Calculations on TaZn2N3 (Cmc2_1, No. 36) with r2SCAN+rVV10 yield a bulk modulus B_0 of 165 GPa. Calculations on ZnBa3Ge2 (Pnma, No. 62) with r2SCAN+rVV10 yield a bulk modulus B_0 of 28 GPa. Calculations on NiFeSb4 (P2/m, No. 10) with r2SCAN meta-GGA yield a bulk modulus B_0 of 82 GPa. Calculations on In3CuCa2 (P3m1, No. 156) with r2SCAN meta-GGA yield a bulk modulus B_0 of 46 GPa. With r2SCAN meta-GGA, we obtain for Sc4SbS3 (R-3m, No. 166) a bulk modulus B_0 of 95 GPa. With r2SCAN meta-GGA, we obtain for Nb5Ru (Cmmm) a bulk modulus B_0 of 201 GPa. Calculations on brownmillerite Sr2In2O5 (Ima2) with r2SCAN meta-GGA yield a bulk modulus B_0 of 110 GPa. Calculations on TaZr4C4 (I4/m, No. 87) with r2SCAN meta-GGA yield a bulk modulus B_0 of 203 GPa. Calculations on BaGa (R-3m) with r2SCAN meta-GGA yield a bulk modulus B_0 of 19 GPa. With r2SCAN+rVV10, we obtain for GaAuSr (Imm2, No. 44) a bulk modulus B_0 of 57 GPa. When Au (Fm-3m) is measured, the bulk modulus is 180 GPa (fcc). With r2SCAN meta-GGA, we obtain for fcc gold a bulk modulus B_0 of 154 GPa. Calculations on Cd4TeSe3 (I-42m) with r2SCAN+rVV10 yield a bulk modulus B_0 of 51 GPa. With r2SCAN+rVV10, we obtain for Hf3Mg5 (P-6m2, No. 187) a bulk modulus B_0 of 61 GPa. Calculations on Pd3Te2 (Cmcm, No. 63) with DFT (PBEsol) yield a bulk modulus B_0 of 128 GPa. With r2SCAN meta-GGA, we obtain for VTl3Se4 (I-43m, No. 217) a bulk modulus B_0 of 24 GPa. With r2SCAN+rVV10, we obtain for GaInTe (P2_1/m, No. 11) a bulk modulus B_0 of 31 GPa. Calculations on Hf3GeO8 (I-42m) with r2SCAN meta-GGA yield a bulk modulus B_0 of 229 GPa. With r2SCAN+rVV10, we obtain for Bi4TiBa4 (P-43n, No. 218) a bulk modulus B_0 of 32 GPa. Calculations on CsAgO (I4/mmm) with r2SCAN meta-GGA yield a bulk modulus B_0 of 25 GPa. Calculations on strontium fluoroiodide (P4/nmm, No. 129) with r2SCAN+rVV10 yield a bulk modulus B_0 of 25 GPa. Calculations on Zr15FePb16O48 (P1, No. 1) with r2SCAN meta-GGA yield a bulk modulus B_0 of 86 GPa. With r2SCAN+rVV10, we obtain for Au2SnF8 (P-1) a bulk modulus B_0 of 35 GPa. With r2SCAN+rVV10, we obtain for CuCaSb (P6_3/mmc, No. 194) a bulk modulus B_0 of 60 GPa. With r2SCAN meta-GGA, we obtain for Ni7Ge4 (Imm2, No. 44) a bulk modulus B_0 of 179 GPa.